Formula & Symmetry & Case & Functional & Remark & Result & experiment \\
\hline
BiGaHRb & P3m1, trigonal & - & DFT-HSE06 & - & computed widest gap near the Fermi level 0.289 eV; computed gap between filled and empty levels 0.289 eV & - \\
Br$_{4}$F$_{2}$SnTl$_{2}$ & C2/m, monoclinic & - & DFT-HSE06 & - & computed band gap 3.14 eV & - \\
Ag$_{2}$GaInSe$_{2}$Te$_{2}$ & C2, monoclinic & (100) facet, 15.6 Å thick layer & HSEsol & - & computed band gap 0.83 eV & - \\
Se$_{3}$Tl$_{2}$Zr & P2$_{1}$/m, monoclinic & - & DFT-HSE06 & - & formation energy -1.03 eV per atom & - \\
Cu2O & P43212 & (100) surface, 3.7 Å film & DFT-HSE06 & doubtful: a label or description may not fit the structure that was computed & electron affinity 4.64 eV & Cu2O (cuprite, Pn-3m): electron affinity 3.1 eV (300 K, approximate) \\
Ca$_{3}$MgPd$_{8}$ & Cm, monoclinic & neutral vacant Pd site (site 4 of 4), 36-site supercell, all Δμ = 0 relative to the elemental phases & TM & doubtful: it includes the strain energy of another functional's geometry & formation energy 1.85 eV & - \\
B$_{3}$GaN$_{3}$P & P3m1, trigonal & (11-20) facet, 7.2 Å thick layer & DFT-PBEsol & - & ionization potential 4.68 eV & - \\
AgSn2Se3 & Immm & (010) surface, 11.4 Å film & DFT-PBEsol & - & density of states within about 0.2 eV of the Fermi level 0.375 states/eV per atom & - \\
Pt5Ni4Cu & P4/mmm & (110) surface, 5.7 Å film & DFT-PBEsol & - & work function 5.42 eV & - \\
HfSn4SSe9 & Cm & - & r2SCAN+D3(BJ) & - & formation energy -0.65 eV per atom & - \\
ZrPdSi & P-62m & (10-10) surface, 17.1 Å film & DFT-r2SCAN & - & work function 3.20 eV & - \\
Pb$_{2}$SeTe & Pmn2$_{1}$, orthorhombic & (110) facet, 12.6 Å thick layer & MS2 & - & ionization potential 4.67 eV & - \\
CrMo$_{2}$N$_{4}$Ru & P3m1, trigonal & (11-20) facet, 4.2 Å thick layer & DFT-HSE06 & doubtful: it includes the strain energy of another functional's geometry & surface energy 2.21 J/m² & - \\
CaP$_{4}$Y$_{2}$Zr & P2/m, monoclinic & substitutional Sc on the Zr site, sublattice concentration 1/4 & HISS & - & density of states within about 0.4 eV of the Fermi level 0.137 states/eV per atom & - \\
Cr$_{2}$O$_{6}$ScV & R3, rhombohedral & - & DFT-r2SCAN & doubtful: the cell isn't fully relaxed & computed widest gap near the Fermi level 0.654 eV; computed gap between filled and empty levels 0.654 eV & - \\
La$_{3}$O$_{6}$Y & Cm, monoclinic & - & MS-PBEl & doubtful & hole mass (harmonic mean over directions) 2.290 m_e & - \\
Mo$_{3}$Nb$_{4}$Ru$_{2}$ & P-3m1, trigonal & - & PET-OMat-S (machine-learned potential) & - & volume 16.4 Å³ per atom & - \\
Cu$_{5}$Sc$_{4}$Zr & P4/mmm, tetragonal & (110) facet, 9.0 Å thick layer & DFT-PBEsol & - & density of states within about 0.2 eV of the Fermi level 1.019 states/eV per atom & - \\
AgS$_{2}$ & Cc, monoclinic & substitutional As on the S site (site 4 of 4), sublattice concentration 1/24 & DFT-HSE06 & doubtful: it includes the strain energy of another functional's geometry & substitution energy 1.38 eV & - \\
BaAg4As2 & P42/mnm & Si substituting for As, 1 in 8 & r2SCAN+SOC & - & density of states within about 0.4 eV of the Fermi level 0.244 states/eV per atom & - \\
vysotskite (PdS) & P4$_{2}$/m, tetragonal & - & r2SCAN+D3(BJ) & - & computed gap between filled and empty levels 0.176 eV & - \\
K2Po & Fm-3m & (111) surface, 4.8 Å film & DFT-PBEsol & - & electron affinity 1.72 eV & - \\
TaWMo2 & Immm & - & LDA (VWN) & - & computed band gap 0.00 eV & - \\
STeW & - & substitutional Mo on the W site (6-fold site) in a sheet, sublattice concentration 1/12 & DFT-HSE06 & - & computed widest gap near the Fermi level 1.702 eV; computed gap between filled and empty levels 1.702 eV & - \\
BaPbOsO6 & P312 & neutral Pb interstitial, 27-atom cell, from the pure elements & mBEEF & - & formation energy 0.14 eV & - \\
GdRu$_{4}$Sn$_{6}$ & I-42m, tetragonal & (100) facet, 10.2 Å thick layer & DFT-PBEsol & - & net magnetic moment 0.69 μB per atom & - \\
AgBa$_{6}$Mg$_{5}$ & Cmmm, orthorhombic & - & DFT-HSE06 & doubtful: it includes the strain energy of another functional's geometry & formation energy -0.08 eV per atom & - \\
GaIn$_{2}$O$_{6}$Sc & R3, rhombohedral & - & DFT-PBEsol & - & volume 11.7 Å³ per atom & - \\
Al$_{4}$Pt$_{2}$TaTi & Pmm2, orthorhombic & neutral vacant Pt site (next to 6 Al, 2 Pt, 2 Ta and 2 Ti), 32-site supercell, all Δμ = 0 relative to the elemental phases & vdW-DF & doubtful: it includes the strain energy of another functional's geometry & formation energy 2.41 eV & - \\
BaCaLi$_{2}$P$_{2}$ & P-3m1, trigonal & (11-20) facet, 11.0 Å thick layer & DFT-r2SCAN & - & ionization potential 3.45 eV & - \\
CaScHf2N4 & Imma & - & DFT (LDA) & - & density of states within about 0.4 eV of the Fermi level 0.162 states/eV per atom & - \\
W₂VReS₈ & Pmm2 & neutral antisite vanadium on the tungsten sublattice (site 1 of 2), 24-atom supercell, elemental reference states & SevenNet-l3i5+D3(BJ) (machine-learned potential) & - & formation energy -0.25 eV & - \\